Crystal  Space group  Case  Theory  Remark  Valence band maximum below the vacuum level [eV]
BiAgBaSe3(010)  P2_1/m  8.5 Å thick layer  HSE  -  5.29
AgLaSeTe(11-20)  R-3m  9.5 Å thick layer  HISS  -  5.33
Ga3As2Sb  P31m  (10-10) surface, 12.3 Å film  TASK  -  4.98
SnZrSe4  Imm2  2D form, 2L  r²SCAN  doubtful  5.68
AlVO3(100)  P2_1/m  19.6 Å thick layer  PBEsol+U  not the ground state  5.57
PbCaBa(101)  P4/nmm  8.9 Å thick layer  r2SCAN+rVV10  -  3.74
GaMgNO(100)  Pca2_1  5.6 Å thick layer  r2SCAN+SOC  -  5.22
ordered PbS0.25Se0.25Te0.5(010)  C2/m  11.0 Å thick layer  HSE  -  4.77
FeMgRb2H6(11-20)  P-3m1  9.0 Å thick layer  GGA-PBEsol  -  2.51
Ga5InTe4S2  Cm  2D form, 3L  DFT-LDA  doubtful  5.44
In4CdAs4Se(11-20)  R3m  4.3 Å thick layer  SOGGA  -  5.09
TiSnAg2S4(110)  Pmn2_1  10.5 Å thick layer  MVS  -  5.83